First-principles data

| crystal | space group | case | functional | remark | result |
|---|---|---|---|---|---|
| 4H-silicon carbide | - | vanadium substitutional on Si, 4H polytype, charge -1, spin 1, on the quasi-cubic site of Si, about C3v symmetry, nucleus: Si with 4 C at 1.85 to 1.91 Å, 3.14 Å from the atom with the most spin, mean of 3 alike | r2SCAN on HSE06 geometries | - | spin-up minus spin-down electron count in the atom's Voronoi cell 0.010 electrons |
| baddeleyite-type hafnium oxide | - | Zr_Hf-Ti_Hf pair, charge +1, spin 1/2, about C1 symmetry, nucleus: Hf with 7 O at 2.03 to 2.27 Å, 2.27 Å from the atom with the most spin | r2SCAN on HSE06 geometries | - | spin-up minus spin-down electron count in the atom's Voronoi cell -0.011 electrons |
| ordered Hf0.5Zr0.5O2 | No. 7 | Si_Hf-La_Hf pair, polar orthorhombic phase, Hf and Zr in alternate (001) planes, charge 0, spin 1/2, about C1 symmetry, nucleus: La with 8 O at 2.32 to 2.91 Å, part of the defect, 4.56 Å from the atom with the most spin | HSE06 | a lower, rearranged state exists | spin-up minus spin-down electron count in the atom's Voronoi cell 0.006 electrons; site-projected net spin of s character (PAW sphere) 0.001 electrons; atomic p spin population ρ_p (PAW sphere) 0.003 electrons; d contribution to the site's PAW-sphere spin magnetisation 0.001 electrons; f-orbital spin population in the atom's PAW sphere 0.001 electrons |
| alpha-alumina | No. 167 | Cl_O-C_O pair, charge 0, spin 1/2, about C1 symmetry, nucleus: Al with 5 O at 1.78 to 2.03 Å and 1 Cl at 2.28 Å, 4.86 Å from the atom with the most spin | PBEsol on HSE06 geometries | - | spin-up minus spin-down electron count in the atom's Voronoi cell 0.016 electrons |
| gallium arsenide | - | Mn_Ga, charge -1, spin 5/2, about Td symmetry, nucleus: Mn with 4 As at 2.51 Å, part of the defect and with the most spin | r2SCAN on HSE06 geometries | - | spin-up minus spin-down electron count in the atom's Voronoi cell 4.577 electrons |
| bixbyite indium oxide | No. 206 | N_O-Ga_In pair, charge 0, spin 1/2, on the In site with 6 O at a mean 2.19 Å, about C1 symmetry, nucleus: In with 5 O at 2.15 to 2.23 Å and 1 N at 2.18 Å, 2.18 Å from the atom with the most spin | DD-PBE0 on HSE06 geometries | - | spin-up minus spin-down electron count in the atom's Voronoi cell -0.007 electrons |
| wurtzite AlN | P63mc | Hf on Al's site next to a vacancy of Al, charge -1, spin 1/2, about C1 symmetry, nucleus: Hf with 5 N at 1.93 to 2.54 Å, part of the defect, 4.3 Å from the atom with the most spin | r2SCAN on HSE06 geometries | - | spin-up minus spin-down electron count in the atom's Voronoi cell 0.001 electrons |
| rutile tin dioxide | - | Nb_Sn-In_Sn pair, charge +1, spin 1/2, about Cs symmetry, nucleus: Sn with 6 O at 2.05 to 2.08 Å, 4.77 Å from the atom with the most spin, mean of 2 alike | r2SCAN on HSE06 geometries | - | spin-up minus spin-down electron count in the atom's Voronoi cell -0.001 electrons |
| gallium phosphide | - | P_Ga, charge -1, spin 1/2, about C3v symmetry, nucleus: P with 3 P at 2.29 to 2.30 Å, part of the defect and with the most spin | PBEsol on HSE06 geometries | - | spin-up minus spin-down electron count in the atom's Voronoi cell 0.266 electrons |
| tetragonal strontium titanate | - | W_Ti, charge +1, spin 1/2, about C1 symmetry, nucleus: Ti with 6 O at 1.89 to 2.00 Å, 3.92 Å from the atom with the most spin | PBEsol on HSE06 geometries | some of the distortion may be the host's own | spin-up minus spin-down electron count in the atom's Voronoi cell 0.082 electrons |
| alpha-quartz SiO2 | P3221 | Hf on Si's site next to Zr on Si's site, charge +1, spin 1/2, about C1 symmetry, nucleus: Hf with 4 O at 1.90 to 2.08 Å, part of the defect, 2.08 Å from the atom with the most spin | DD-PBE0 on HSE06 geometries | - | spin-up minus spin-down electron count in the atom's Voronoi cell -0.002 electrons |
| carbon | No. 227 | Cr_C, charge -1, spin 1/2, about D2d symmetry, nucleus: C with 4 C at 1.50 to 1.56 Å, 2.57 Å from the atom with the most spin, mean of 8 alike | r2SCAN on HSE06 geometries | - | spin-up minus spin-down electron count in the atom's Voronoi cell 0.004 electrons |
| silicon | - | Se_Si-As_Si pair, charge 0, spin 1/2, about C3v symmetry, nucleus: Se with 3 Si at 2.41 Å, part of the defect, 2.41 Å from the atom with the most spin | r2SCAN on HSE06 geometries | probably depends on the cell's size | spin-up minus spin-down electron count in the atom's Voronoi cell 0.017 electrons |
| BN | F-43m | Be on B's site next to a vacancy of N, charge +1, spin 1/2, about C3v symmetry, nucleus: B with 4 N at 1.55 to 1.57 Å, 2.57 Å from the atom with the most spin, mean of 3 alike, the lower in isotropic coupling's size of 2 such | r2SCAN on HSE06 geometries | - | spin-up minus spin-down electron count in the atom's Voronoi cell 0.003 electrons |
| hexagonal lanthanum oxide | - | Si_La-Ge_La pair, charge -1, spin 1/2, about C1 symmetry, nucleus: Si with 4 O at 1.62 to 1.68 Å and 1 La at 3.22 Å, part of the defect, 4.25 Å from the atom with the most spin | DD-PBE0 on HSE06 geometries | this charge is never the stable one | spin-up minus spin-down electron count in the atom's Voronoi cell 0.002 electrons |
| hafnium silicate | No. 141 | Ti_Hf-P_Si pair, charge 0, spin 1/2, about C2v symmetry, nucleus: P with 4 O at 1.52 to 1.56 Å, part of the defect, 3.22 Å from the atom with the most spin | PBEsol on HSE06 geometries | - | spin-up minus spin-down electron count in the atom's Voronoi cell 0.002 electrons |
| monoclinic zirconia | - | N_O-La_Zr pair, charge -1, spin 1/2, on the O site with 4 Zr at a mean 2.21 Å, about C1 symmetry, nucleus: La with 6 O at 2.24 to 2.46 Å and 1 N at 2.44 Å, part of the defect, 2.44 Å from the atom with the most spin | HSE06 | this charge is never the stable one | spin-up minus spin-down electron count in the atom's Voronoi cell 0.051 electrons; site-projected net spin of s character (PAW sphere) 0.005 electrons; atomic p spin population ρ_p (PAW sphere) 0.027 electrons; d contribution to the site's PAW-sphere spin magnetisation 0.013 electrons; f-orbital spin population in the atom's PAW sphere 0.007 electrons |
| beta-Ga2O3 | C2/m | W on Ga's site, charge 0, spin 3/2, on the Ga site with 6 O at a mean 2.00 Å, about Cs symmetry, nucleus: W with 6 O at 2.07 to 2.14 Å, part of the defect and with the most spin | DD-PBE0 on HSE06 geometries | - | spin-up minus spin-down electron count in the atom's Voronoi cell 2.300 electrons |
| indium phosphide | - | P_In-P_In pair, charge +1, spin 1/2, about C1 symmetry, nucleus: P with 4 In at 2.56 to 2.59 Å, 4.21 Å from the atom with the most spin | PBEsol on HSE06 geometries | this charge is never the stable one | spin-up minus spin-down electron count in the atom's Voronoi cell 0.031 electrons |
| gallium nitride | - | Sc_Ga-Ca_Ga pair, charge 0, spin 1/2, about C1 symmetry, nucleus: Sc with 4 N at 2.01 to 2.08 Å, part of the defect, 4.9 Å from the atom with the most spin | r2SCAN on HSE06 geometries | - | spin-up minus spin-down electron count in the atom's Voronoi cell 0.000 electrons |
| cubic yttrium oxide | - | Fe_Y, charge 0, spin 5/2, on the Y site with 6 O at a mean 2.28 Å, about S6 symmetry, nucleus: Y with 6 O at 2.24 to 2.34 Å, 3.97 Å from the atom with the most spin, mean of 6 alike | r2SCAN on HSE06 geometries | - | spin-up minus spin-down electron count in the atom's Voronoi cell 0.004 electrons |